* PdSeO3, neutral Pd-on-Se antisite in a sheet, 40-atom cell: DFT-HSE06 (remark: doubtful) electron affinity 4.7 eV
* θ-TaN(11-20) slab, 4.4-Å-thick slab: DFT-r2SCAN surface energy σ 3.5 J/m^2
* BiSbTe3, neutral Te vacancy (next to 3 Bi and 3 Sb) in a sheet, 20-atom cell: PBE0@PBE calculated max. energy gap near E_F 1.123 eV, calculated E_LUMO − E_HOMO 1.123 eV
* HgZn3Te4 (Cm), (010) surface, 8.7 Å film: DFT-HSE06 surface energy σ 0.2 J/m^2
* trigonal Ni2Cu7(10-10) slab (P-31m, no. 162), 15.0-Å-thick slab: DFT-PBEsol work function 4.5 eV
* BaZn3Ga4 (P4/mmm), neutral Ba vacancy, 32-atom cell: DFT-PBEsol N(E) within ~0.4 eV of E_F 0.410 states/eV per atom
* cubic Pd7Ge (Fm-3m, no. 225), Va_{Pd}^{×} (next to 12 Pd), 32 atoms/cell: DFT-r2SCAN N(E) within ~0.4 eV of E_F 1.052 states/eV per atom
* InGa6AlP8 (P1), neutral P vacancy (site 6 of 8), 32-atom cell, from the pure elements: DFT (LDA) (remark: doubtful: it includes the strain energy of another functional's geometry) E_f 2.2 eV
* orthorhombic Nb5Fe(100) slab (Cmmm, no. 65), 9.1-Å-thick slab: DFT-PBEsol total magnetic moment per atom 0.1 μB/atom
* trigonal Pd2Au3In3 (P31m, no. 157), Ni_{Au}, 1 in every 9 substituted: DFT-PBEsol N(E) within ~0.4 eV of E_F 0.281 states/eV per atom
* ScZr2Zn6 (P6/mmm), (10-10) surface, 6.4 Å film: PET-MAD-S 1.6 (machine-learned potential) surface energy σ 1.8 J/m^2
* cubic KVCl6 (F-43m, no. 216): DFT (LDA) (remark: doubtful: it includes the strain energy of another functional's geometry) formation energy -1.4 eV/atom
* EuAgSeF, (101) film, about 11 Å thick, with Te for the outermost Se: DFT-PBEsol (remark: doubtful) N(E) within ~0.2 eV of E_F 2.037 states/eV per atom
* tetragonal CoNi2(001) slab (I41/amd, no. 141), 15.5-Å-thick slab: BEEF-vdW N(E) within ~0.2 eV of E_F 1.354 states/eV per atom, spin polarization ratio near the Fermi energy -75.35 %, maximum spin magnetic moment on a single atom 1.977 μ_B
* trigonal Sn2GeSe3 (P3m1, no. 156): DFT-PBEsol elastic stiffness coefficient c11 99.70 GPa, elastic stiffness coefficient c12 25.33 GPa, elastic stiffness coefficient c13 35.45 GPa, elastic stiffness coefficient c33 61.19 GPa, elastic stiffness coefficient c44 4.59 GPa
* monoclinic La3Cu2Zn7 (C2/m, no. 12): DFT-PBEsol (remark: doubtful: it relaxed to a cell whose proportions differ from the given one's by over 8%) min. optical phonon freq. at Γ (imag. as negative) 69.72 1/cm